Li7Mn5O12 (space group P2/m), -3% biaxial strain in the (100) plane, other dimensions held
functional: r2SCAN
DOS near E_F (about ±0.4 eV): 0.189 states/eV per atom
spin polarisation of the electronic states near the Fermi level: -97.98 %
largest atomic spin magnetic moment: 2.357 μB

AlTeS (space group P21/c, #14)
functional: PBEsol+D3(BJ)
remark: doubtful
DOS near E_F (about ±0.4 eV): 0.191 states/eV per atom

Pt2CoPdNi4Si4 (space group Amm2), -0.5% biaxial strain in the (001) plane
functional: HSE06
DOS near E_F (about ±0.4 eV): 0.193 states/eV per atom
energy relative to the unstrained structure: 0.610 meV/atom
average of the two in-plane principal stresses (tension taken as positive): -1.686 GPa

TaAs (space group Cmcm)
functional: r2SCAN+SOC
DOS near E_F (about ±0.4 eV): 0.448 states/eV per atom

Ag3Cu3Pt (space group Cmcm, #63), (100)-plane biaxial strain: +0.5%
functional: PBEsol
DOS near E_F (about ±0.4 eV): 0.301 states/eV per atom
energy relative to the unstrained structure: 0.409 meV/atom
average of the two in-plane principal stresses (tension taken as positive): 0.868 GPa

Ti2AsPSe8 (space group C2/m, #12), (001)-plane biaxial strain: -2.4%
functional: HSE06+D3(BJ)
DOS near E_F (about ±0.4 eV): 0.244 states/eV per atom

Ag5Al6 (space group Immm, #71), in the Ir5Al6 lattice
functional: r2SCAN
DOS near E_F (about ±0.4 eV): 0.208 states/eV per atom

MoCo2Pt (space group I4/mmm, #139)
functional: LDA
DOS near E_F (about ±0.4 eV): 1.240 states/eV per atom
largest atomic spin magnetic moment: 0.608 μB